Computed values

- GaAl3N2P2 (P3m1): PET-OMat-S (machine-learned potential) average volume per atom 16 Å3/atom
- ScSrTe4Y (P2/m): GAM average volume per atom 38 Å3/atom
- InPbS3 (P-31m): BEEF-vdW average volume per atom 30 Å3/atom
- InSe (Cm): vdW-DF-C09 average volume per atom 29 Å3/atom
- Al4As3BSb2 (Cm): PET-OMat-S (machine-learned potential) average volume per atom 24 Å3/atom
- CaF6Ni (R-3): PET-MAD-S 1.6+D3(BJ) (machine-learned potential) average volume per atom 13 Å3/atom
- GeSiC (P3m1): PET-OMat-S (machine-learned potential) average volume per atom 14 Å3/atom
- BGaP2 (P3m1), -1% [1-100] uniaxial strain: MS-PBEl average volume per atom 16 Å3/atom